We ran HSE06+D3(BJ) on antimony substituting for tellurium (Sb_{Te}) (site 1 of 2) in triclinic ordered PtS₀.₄Se₁.₂Te₀.₄ (P1, No. 1) (1/4 substitution) and found that its density of states within about 0.4 eV of the Fermi level is 0.138 states/eV per atom. When orthorhombic MgSc₅Cu₃Ni₃ (Imm2, No. 44) is calculated with optPBE-vdW (remark: doubtful: it includes the strain energy of another functional's geometry), the energy of mixing from MgSc5Cu6 and MgSc5Ni6 in the Immm structure is -0.302 meV/atom.